First-principles data

formula & system & functional & remark & segregation energy from a substitutional site in bulk Al (negative if bound) [eV] \\
\hline
fcc Al Σ3(111)[1-10] symmetrical tilt grain boundary with Ni solute & substituting for Al in the grain-boundary plane, one solute per 0.83 nm² of GB area & r2SCAN & this method missed its lab check; may depend on the cell's size & 0.00 \\